Simulation summary

With transition-state theory on RPBE//r²SCAN+rVV10, we obtain for the etch step (*O)3SiF + H2S(g) → (*O)2SiF(SH) + *OH (H2S breaking the Si-O back bond) on amorphous SiO2 with 4.1 OH per nm² (at the Si that starts bonded to F at 1.58, O at 1.60, O at 1.61 and O at 1.63 Å, whose 1.63 Å bond breaks, 1.45 nm² cell) (remark: r2SCAN+rVV10 missed its lab check on barriers; one patch of a glass that a learned potential made; one site of one small amorphous model; the reference surface relaxed to a lower form; the surface is metastable, as it has a lower form) a log10 of the rate of crossing the barrier in s⁻¹ (from the gas at 1 Torr, per free site, 25 °C) of -29.9, a log10 of the rate of crossing the barrier in s⁻¹ (from the gas at 1 Torr, per free site, 250 °C) of -16.3 and a log10 of the rate of crossing the barrier in s⁻¹ (from the gas at 1 Torr, per free site, 600 °C) of -8.9.
With transition-state theory on HSE06-D3(BJ)//r²SCAN+rVV10 with a CCSD(T) cluster correction, we obtain for the reaction Si-H* + BCl3 → Si-BCl2* + HCl (ligand exchange on a hydrogen-ended surface) on Si(111) with each surface Si atom capped by one hydrogen atom (1.15 nm² supercell) (remark: not checked against measurements) a log10 of the rate of crossing the barrier in s⁻¹ (from the gas at 1 Torr, per free site, 100 °C) of -19.1, a log10 of the rate of crossing the barrier in s⁻¹ (from the gas at 1 Torr, per free site, 200 °C) of -14.6, a log10 of the rate of crossing the barrier in s⁻¹ (from the gas at 1 Torr, per free site, 300 °C) of -11.7, a log10 of the rate of crossing the barrier in s⁻¹ (from the gas at 1 Torr, per free site, 400 °C) of -9.6, a log10 of the rate constant of crossing the barrier in s⁻¹ (from the adsorbed state, 100 °C) of -11.9 and a log10 of the rate constant of crossing the barrier in s⁻¹ (from the adsorbed state, 200 °C) of -6.8.
Calculations on the reaction SiHCl3(g) → SiCl3* + H* (dissociative adsorption) at the two atoms of one dimer (bare Ge and bare Ge) on otherwise H-saturated Si(001)(2×1) (2.36 nm² surface cell) with transition-state theory on r²SCAN+rVV10 (remark: this method missed its lab check on barriers) yield a log10 of the rate of crossing the barrier in s⁻¹ (from the gas at 1 Torr, per free site, 400 °C) of -0.4, a log10 of the rate of crossing the barrier in s⁻¹ (from the gas at 1 Torr, per free site, 600 °C) of 0.0, a log10 of the rate of crossing the barrier in s⁻¹ (from the gas at 1 Torr, per free site, 800 °C) of 0.3, a log10 of the rate of crossing the barrier in s⁻¹ (from the gas at 1 Torr, per free site, 1000 °C) of 0.6, a log10 of the rate constant of crossing the barrier in s⁻¹ (from the adsorbed state, 400 °C) of 8.3 and a log10 of the rate constant of crossing the barrier in s⁻¹ (from the adsorbed state, 600 °C) of 9.1.